Computed values

Li5PtO4 (P-1); r²SCAN; electron density of states mass: 16 m_e; effective density of conduction states at 300 K: 1.6e+21 per cm³; distance to the next conduction band of its spin: 2.74 eV; hole mass: 3.6 m_e; hole density of states mass: 3.7 m_e; effective density of valence states at 300 K: 1.8e+20 per cm³
Ca3Ga3TaSi2O14 (P321); r²SCAN; electron density of states mass: 0.91 m_e; effective density of conduction states at 300 K: 2.2e+19 per cm³; distance to the next conduction band: 0.68 eV; hole mass: 8.2 m_e; hole density of states mass: 15 m_e; effective density of valence states at 300 K: 1.5e+21 per cm³
monoclinic ReOF₄ (rhenium oxytetrafluoride) (C2/c); r²SCAN+rVV10; electron density of states mass: 12 m_e; effective density of conduction states at 300 K: 1.1e+21 per cm³; distance to the next conduction band of its spin: 0.00 eV; hole density of states mass: 24 m_e; effective density of valence states at 300 K: 2.9e+21 per cm³; distance to the next valence band of its spin: 0.01 eV
monoclinic C₁₅H₁₂N₂O₂S (P2₁); r²SCAN+rVV10; electron density of states mass: 10 m_e; effective density of conduction states at 300 K: 8.3e+20 per cm³; distance to the next conduction band: 0.00 eV; hole mass: 47 m_e; hole density of states mass: 15 m_e; effective density of valence states at 300 K: 1.5e+21 per cm³
MnFeCrO4 (P4122); r²SCAN+U; electron density of states mass: 13 m_e; effective density of conduction states at 300 K: 1.1e+21 per cm³; distance to the next conduction band of its spin: 0.00 eV; distance to the conduction bottom of the other spin: 1.69 eV; hole mass: 5.5 m_e; hole density of states mass: 6.4 m_e
triclinic MnYBaS₄ (P-1); r²SCAN; electron density of states mass: 3.0 m_e; effective density of conduction states at 300 K: 1.3e+20 per cm³; distance to the next conduction band of its spin: 0.13 eV; hole mass: 4.2 m_e; hole density of states mass: 5.6 m_e; effective density of valence states at 300 K: 3.3e+20 per cm³
rhombohedral Ba₃AlB₃O₉ (R-3); r²SCAN; electron density of states mass: 1.1 m_e; effective density of conduction states at 300 K: 2.9e+19 per cm³; distance to the next conduction band: 0.12 eV; hole mass: 6.0 m_e; hole density of states mass: 9.0 m_e; effective density of valence states at 300 K: 6.8e+20 per cm³
rhombohedral SmH₂I (R-3m); r²SCAN+rVV10; electron density of states mass: 4.7 m_e; effective density of conduction states at 300 K: 2.6e+20 per cm³; distance to the next conduction band: 0.43 eV; hole mass: 0.41 m_e; hole density of states mass: 0.63 m_e; effective density of valence states at 300 K: 1.3e+19 per cm³